First-principles data

When Fe (100)/NiO (100) is calculated with r2SCAN+rVV10 with HSE06 band edges (remark: this method failed a lab check: a barrier's change between two metals on one substrate), the n-SBH is 2.12 eV and the p-SBH is 2.51 eV.

When Cmcm ZrSi2(001) on P63mc CdS(10-10) is calculated with r2SCAN+rVV10 with HSE06 band edges (remark: this method failed a lab check: a barrier's change between two metals on one substrate), the n-SBH is 0.36 eV and the p-SBH is 1.83 eV.

When the interface between amorphous Ta0.6Ca0.4O1.9 and GaN is calculated with r2SCAN with hybrid band edges (remark: a learned potential made the glass; this method failed a lab check: barrier for electrons), the conduction-band offset ΔEc (Ta0.6Ca0.4O1.9 minus GaN) is 1.803 eV.

We ran r2SCAN+rVV10 with HSE06 band edges on Im-3m Nb(111) on I41/a BaMoO4(001) (remark: this method failed a lab check: a barrier's change between two metals on one substrate) and found that its n-SBH is 0.65 eV and its p-SBH is 4.87 eV.

We ran DFT (r2SCAN) on the TiN(111)/4H-SiC(0001) interface (remark: the cell has a built-in field; an idealized interface; this method failed its lab check on Si and Ge) and found that its Schottky barrier height for electrons is 1.69 eV and its ΦBp is 0.91 eV.

We ran r2SCAN with HSE06 band edges on W on an InGaP2 (001) substrate (remark: this method failed a lab check: a barrier's change between two contacts on one III–V crystal; this method failed a lab check: a barrier's change between two nitrides or other such compounds on Si or Ge) and found that its n-SBH is 0.84 eV and its p-SBH is 0.89 eV.

We ran r2SCAN with HSE06 band edges on Er3Si5 on a 4H-SiC (000-1) substrate (remark: this method failed its lab check; 4f levels left out) and found that its n-SBH is 2.05 eV and its p-SBH is 1.08 eV.

We ran r2SCAN with HSE06 band edges on RhIn on a diamond (100) substrate (remark: this method failed its lab check) and found that its n-SBH is 4.54 eV and its p-SBH is 0.76 eV.

We ran r2SCAN+rVV10 with HSE06 band edges on TiSi (001)/ZnGeN2 (100) (remark: this method failed a lab check: a barrier's change between two metals on one substrate) and found that its n-SBH is 1.34 eV and its p-SBH is 1.93 eV.

When Er3Si5 on Si(110), with segregated P is calculated with r2SCAN with HSE06 band edges (remark: this method failed its lab check; 4f levels left out), the n-SBH is 0.37 eV and the p-SBH is 0.74 eV.

We ran r2SCAN+rVV10 with HSE06 band edges on Pd2Si (0001)/MgBr2 (0001) (remark: this method failed a lab check: a barrier's change between two metals on one substrate) and found that its n-SBH is 1.04 eV and its p-SBH is 4.42 eV.

We ran r2SCAN+rVV10 with HSE06 band edges on NbPd3 (112)/ScAlN2 (010) [wurtzite (10-10)] (remark: this method failed a lab check: a barrier's change between two metals on one substrate) and found that its n-SBH is 1.85 eV and its p-SBH is 2.36 eV.

When YH2 (111)/Ba3P14 (10-1) is calculated with r2SCAN+rVV10 with HSE06 band edges (remark: this method failed a lab check: a barrier's change between two metals on one substrate), the n-SBH is 0.53 eV and the p-SBH is 1.90 eV.

When monolayer PtSe2 on NbN(100) is calculated with r2SCAN+rVV10 with HSE06 band edges (remark: this method failed a lab check: a barrier's change between two contacts, against spectra), the n-SBH is 0.629 eV and the p-SBH is 1.112 eV.

When monolayer WSi2N4 in contact with TiS2 is calculated with r2SCAN+rVV10 with HSE06 band edges (remark: this method failed a lab check: a barrier's change between two contacts, against spectra), the n-SBH is 2.347 eV and the p-SBH is 0.347 eV.

When Al-for-Si substitution at the C49-TiSi2(010)//Si(001) interface (1.69×10¹⁴/cm²) is calculated with DFT (r2SCAN) (remark: a nearly equal site gives another shift; an idealized interface; this method failed its lab check), the Schottky barrier height for electrons is 0.60 eV and the ΦBp is 0.18 eV.